Formula, Symmetry, System, Functional, Result
InCl, Cmcm, -2.4% strain applied along the [010] axis, GGA-PBEsol, lowest optical phonon frequency at Γ (imaginary shown as negative) 23.62 cm-1
chalcopyrite LiInSe2, I-42d, -, MACE-MPA-0 (machine-learned potential), volume 26.9 Å3/atom